[r2SCAN+rVV10] InSn3Sb (No. 12), (110) facet: work function Φ = 4.32 eV
[DFT-r2SCAN] TmB12C2 (No. 71), (011) facet: work function Φ = 3.93 eV
[DFT-r2SCAN] CoNi6Ga (No. 123), (100) facet: work function Φ = 4.63 eV
[DFT-r2SCAN] Ta2Co9Si (No. 164), (10-10) facet: work function Φ = 4.58 eV
[DFT-r2SCAN] MgCoNi (No. 74), (112) facet: work function Φ = 3.86 eV
[DFT-r2SCAN] Mn2Fe2Co (No. 166), (20-25) facet: work function Φ = 3.60 eV
[DFT-r2SCAN] Fe7As17 (C2/m), (11-1) surface: work function Φ = 4.77 eV
[DFT-r2SCAN] La2FeMoO6 (No. 14), (11-2) facet: work function Φ = 3.28 eV
[DFT-r2SCAN] TaPtCu (No. 62), (103) facet: work function Φ = 4.68 eV
[DFT-r2SCAN] Hf5NbC6 (C2/m), (131) surface: work function Φ = 3.76 eV
[DFT-r2SCAN] MnCu4Ga (P-3m1), (01-12) surface: work function Φ = 4.38 eV
[DFT-r2SCAN] CrGe2 (I4/mcm), (001) surface: work function Φ = 3.70 eV
[DFT-r2SCAN] Mn2PdPt (Cmmm), (021) surface: work function Φ = 4.78 eV
[DFT-PBEsol] Fe3Ni2 (C2/m), (101) surface: work function Φ = 4.17 eV
[DFT-r2SCAN] Li3In3Bi2 (R-3m), (10-14) surface: work function Φ = 3.90 eV
[DFT-r2SCAN] K3Ba3Fe8Co4As12 (No. 65), (001) facet: work function Φ = 1.37 eV
[DFT-r2SCAN] MnCu2 (No. 67), (132) facet: work function Φ = 4.60 eV
[DFT-r2SCAN] CrRu3Al2 (No. 164), (0001) facet: work function Φ = 4.59 eV
[DFT-r2SCAN] ZrTa4Mn5 (No. 166), (10-17) facet, spin-unpolarized: work function Φ = 4.27 eV
[DFT-r2SCAN] Co3Ni4Pt (No. 123), (101) facet: work function Φ = 4.66 eV
[DFT-r2SCAN] Sr2MgMn2P2O2 (No. 119), (116) facet: work function Φ = 3.34 eV
[DFT-r2SCAN] Ti2Fe3Al (No. 194), (11-22) facet: work function Φ = 4.11 eV
[DFT-r2SCAN] Mn4Al11 (P-1), (010) surface: work function Φ = 4.33 eV
[DFT-r2SCAN] ZrRuSe (No. 216), (100) facet: work function Φ = 3.43 eV